Simulation summary

- MoSi2(112) surface reaction MoO2Br2* → MoO2Br* + Br* (tetragonal structure, Si-terminated slab, 6.5 at./nm² of preadsorbed Br), 1.24 nm² cell: rev-vdW-DF2 (remark: this method missed its lab check on clean surfaces' barriers; the surface itself rearranges; it may split as it lands; the layer has a lower arrangement that the search missed; no saddle, and the path may rise further) energy of the proposed path's top above the adsorbed reactant 0.82 eV
- reaction AlCl3* → AlCl2* + Cl* on Al-terminated Al3Ti(110) precovered with 3.6 CH3CH(CH3)O per nm², 1.4 nm² cell: RPBE//rev-vdW-DF2 (remark: the layer rearranges into a higher form than its reference, and a lower one may exist; an adsorbed state may be short-lived; no saddle was found on the path; the reactant is unbound in this method, so this means little; the top lies below the separated reactants or products) energy of the proposed path's top above the adsorbed reactant -0.03 eV
- decomposition of surface-bound BH2F to surface-bound BHF and hydrogen adatom on Rh(100): r2SCAN+rVV10//rev-vdW-DF2 (remark: the same calculation in rev-vdW-DF2 missed its lab check; no saddle, as the path falls straight to the products; further bonds break past the saddle) energy of the proposed path's top above the adsorbed reactant 0.00 eV, energy of the proposed path's top relative to the gas-phase reactant -0.14 eV
- N2O(ads) → N2(ads) + O(ads) on Mo(110) at a CH2CHCHCH2 precoverage of 1.8 nm⁻², 1.12 nm² cell: rev-vdW-DF2 (remark: this method missed its lab check on clean surfaces' barriers; the layer rearranges into a higher form than its reference, and a lower one may exist; an adsorbed state may be short-lived; it may split as it lands; the layer has a lower arrangement that the search missed; no saddle, as the path falls straight to the products; the top lies below the separated reactants or products) energy of the proposed path's top above the adsorbed reactant -0.07 eV